Computed values

Compound & Case & Functional & Remark & Result \\
\hline
amorphous Ta2O5 with 4.7 OH per nm² & Mo atom (bonded to 2 O and 2 Cl, and to 2 O of the surface) of intact adsorbed MoO2Cl2, coverage 0.79 per nm² & HSE06 ΔSCF on r2SCAN+rVV10 geometries & not checked against measurements; one small patch, and a learned potential made the glass; the surface is metastable, as it has a lower form; less sure, as electrons probably drifted into a level that the hole pulls down; less sure for a transition metal in a compound & core-level Mo 3d5/2 binding-energy shift (relative to Mo bonded to 2 O and 2 Cl in gaseous MoO2Cl2) -1.98 eV \\
clean (111) surface of rhodium & Co atom (bonded to H, 4 C and Co, and to Rh of the surface) of intact adsorbed dicobalt hexacarbonyl tert-butylacetylene, θ = 1.01 nm⁻² & RPBE ΔSCF on r2SCAN+rVV10 geometries & not checked against measurements; partly dissociated, with a bond stretched by over 18%; at best metastable, as a reacted form is lower; less sure for a transition metal in a compound & core-level Co 2p3/2 binding-energy shift (relative to Co bonded to 5 C and Co in gaseous CCTBA, after adding the adsorbate-free surface's work function) -2.92 eV \\